First-principles data

ωB97M-V//r²SCAN+rVV10 run on amorphous SiO2 with 4.1 OH/nm², 1,2,4-triazole adsorbed, simulation cell cross-section 1.45 nm² (remark: not checked against measurements; one patch of a glass that a learned potential made; the slab has a lower form) finished: non-dissociative adsorption energy (negative if bound) = -1.26 eV
r²SCAN with semicore states run on amorphous In-Ga-Zn-O (In:Ga:Zn = 2:1:2), In atom (bonded to 5 O at 2.11 to 2.38 Å), defect-free, melt-quenched sample 4 (remark: such values missed their lab check, which had only other elements; a learned potential made the glass) finished: ¹¹⁵In quadrupolar coupling constant C_Q = -231 MHz
HSE06 run on monoclinic HfO2, Si_Hf center, charge state -2 finished: 4th to 5th shortest Si–O interatomic distance = 2.73 Å, Si–O stretching force constant for the 4th to 5th nearest O atoms = 0.4 eV/Å², d(Si–O) for the 6th nearest O atom = 2.75 Å, spring constant along the line from silicon to the 6th closest oxygen atom = 0.1 eV/Å², d(Si–O) for the 7th nearest O atom = 2.79 Å, spring constant along the line from silicon to the 7th closest oxygen atom = 0.2 eV/Å²
r²SCAN-D4//ωB97X-D3(BJ) run on the gas-phase dissociative ionization e⁻ + BCl(NMe3) → B(NMe3)⁺ + Cl + 2 e⁻ (remark: not checked against measurements) finished: thermochemical threshold at 0 K = 10.22 eV
ωB97M-V//ωB97X-D3(BJ) run on gaseous Zr(CH2SiMe3)Cl2, name: dichloro(trimethylsilylmethyl)zirconium (remark: not checked against measurements) finished: adiabatic ionization energy (rearranged cation) = 5.95 eV
HSE06 on r²SCAN geometries run on amorphous InGaZnO4 of low density (5.53 g/cm³), O atom (bonded to 1 In, 1 Ga and 1 Zn; to 1 In, 2 Ga and 1 Zn without the defect; 3.57 Å from the defect) at an O vacancy (charge +2; the missing O was bonded to 2 In and 1 Ga; nearest metals In at 2.1 Å, In at 2.5 Å, Ga at 2.6 Å, Ga at 3.2 Å and Zn at 3.6 Å) (remark: such values missed their lab check; a learned potential made the glass; includes a lasting rearrangement of the glass) finished: ¹⁷O C_Q = -3.80 MHz
rev-vdW-DF2//r²SCAN+rVV10 run on clean W(110), reaction C4H9* → C4H8 + H* at a full inhibitor layer of butanethiol (bound by BuSH → C4H9* + S* + ½ H2; 2.7 per nm²), simulation cell cross-section 1.48 nm² (remark: r2SCAN+rVV10 missed its lab check on layers' densities and losses) finished: activation energy barrier = 0.27 eV, heat of reaction at the DFT energy level (ΔE), to adsorbed products = -0.01 eV, ΔE_rxn to the separated products = 1.12 eV, desorption energy of the gaseous by-product = 1.13 eV
ωB97M-V//ωB97X-D3(BJ) run on the gas-phase dissociative ionization e⁻ + SnF2Cl → SnFCl + F⁺ + 2 e⁻ (remark: not checked against measurements) finished: thermochemical threshold at 0 K = 20.17 eV
ωB97X-D3(BJ) run on gaseous RhCp(py)⁻, doublet, rearranged, anion of: (cyclopentadienyl)(pyridine)rhodium finished: zero-point energy correction = 4.658 eV
LAK on r²SCAN geometries run on amorphous In-Ga-Zn-O (In:Ga:Zn = 2:1:1), Ga atom (bonded to 4 O at 1.83 to 1.89 Å) (the 2nd highest in coupling of 3 such), defect-free, melt-quenched sample 6 (remark: such values missed their lab check; a learned potential made the glass) finished: ⁷¹Ga quadrupole coupling constant (C_Q) = 15.8 MHz
PBE0-D3(BJ)//ωB97X-D3(BJ) run on gas-phase ion-pair formation e⁻ + SnMe3(vinyl) → SnMe2(vinyl)⁺ + CH3⁻ + e⁻ (remark: not checked against measurements) finished: thermochemical threshold at 0 K = 9.18 eV
r²SCAN ΔSCF run on corundum (Al2O3), C_O–C_O pair, charge +2, atom: C with 1 C at 1.25 Å and 2 Al at 2.06 to 2.19 Å, part of the defect (remark: such values missed their lab check; less sure, as charge may have moved towards the hole) finished: C 1s XPS chemical shift vs. C on the Al site (q = +1) = -5.66 eV, final-state contribution to the C 1s core-level shift relative to C on the Al site in charge state +1 = -0.69 eV
r2SCAN run on AlN (space group P63mc, no. 186), (10-10) cleavage, hexagonal wurtzite (remark: this method missed its lab check; leaves out plastic flow and lattice trapping) finished: Griffith K_Ic for the least tough crack-front direction = 1.32 MPa m^0.5, maximum Griffith mode-I fracture toughness over crack-front directions = 1.33 MPa m^0.5
LDA run on rutile TiO2 with 1 Nd for Ti and 1 Ta for Ti in 8 formula units, lowest arrangement found, stress-free, space group P1, the ideal rutile cell's axes a ≤ b (remark: the same calculation in PBEsol on the r2SCAN+rVV10 structure missed its lab check; functionals give different forms of the rutile cell) finished: optical relative permittivity parallel to a = 6.28, ε∞ (E ∥ b) = 6.25, high-frequency dielectric constant along c = 7.21
optB88-vdW//rev-vdW-DF2 run on elementary step SiH2I* → SiH2* + I* on the Si-terminated (210) surface of TiSi (cell with b < c < a) (remark: the same calculation in rev-vdW-DF2 missed its lab check; the saddle has no imaginary mode on a rigid slab) finished: activation energy from the adsorbed reactant = 0.08 eV
transition-state theory with Eckart tunneling on r²SCAN-D4//ωB97X-D3(BJ) run on gas-phase silylation Ni(acac)2 + Si2H6 → Ni(SiH3)(acac) + SiH3OC(CH3)(CHC(CH3)(O)), acac: acetylacetonate (remark: not checked against measurements; a ground state's spin is unsure) finished: log10 rate constant (cm3 molecule-1 s-1, 100 °C, high-P limit) = -26.8, log10 rate constant (cm3 molecule-1 s-1, 200 °C, high-P limit) = -24.4, log10 rate constant (cm3 molecule-1 s-1, 300 °C, high-P limit) = -22.9, log10 rate constant (cm3 molecule-1 s-1, 400 °C, high-P limit) = -21.8